DFT results

Compound  System  Functional  Remark  Result
β-Si3N4(0001) covered with NH2 (6.0 nm⁻²) and NH (6.0 nm⁻²)  band of the scissor of NH2 bonded to Si (6 modes per cell) at the reacting site before the step N-MoF5* + N2H4 → N-MoF4(NHNH2)* + HF (earlier: MoF6 binds at N-H and loses F as HF; one surface proton had also moved), A_cell = 1.5 nm²  r²SCAN+rVV10  not checked against measurements  absolute IR intensity A per cell (E-field perpendicular to the surface) 150 km/mol
bare monoclinic HfO2(-111)  ordered monolayer of the amine C4H11N (R-NH2 → RNH2*, R = butyl)  r²SCAN+rVV10 on rev-vdW-DF2 geometries  this kind of calculation missed its lab check  energetically most favourable coverage on a per-molecule basis, of 2.29 and 4.58 2.29 molecules/nm²
a shorted capacitor of polar (Pca21) Hf0.5Zr0.5O2 (111) between Mo(111) electrodes  6 cation planes thick, ordered alloy, bcc Mo strained to fit the film, abrupt single-domain model, polarization counted from cubic fluorite, planes counted from the interface that the polarization points away from  r²SCAN+rVV10  not checked against measurements; the electrode is strained by up to 7.2%  PDOS of cation plane 1 at the Fermi level 0.082 per eV per cation; PDOS of cation plane 2 at the Fermi level 0.0048 per eV per cation; PDOS of cation plane 3 at the Fermi level 0.00026 per eV per cation; PDOS of cation plane 4 at the Fermi level 0.00034 per eV per cation; PDOS of cation plane 5 at the Fermi level 0.0055 per eV per cation; PDOS of cation plane 6 at the Fermi level 0.099 per eV per cation
bare Mo(110)  reaction C2F3O* → CF3* + CO* at a full inhibitor layer of CF3COOH (bound by CF3COOH → C2OF3* + O* + ½ H2; 3.9 per nm²), 1.54 nm² cell  rev-vdW-DF2//r²SCAN+rVV10  r2SCAN+rVV10 missed its lab check on layers' densities and losses; the products may lie far above their lowest places  heat of reaction at the DFT energy level (ΔE), to adsorbed products 1.37 eV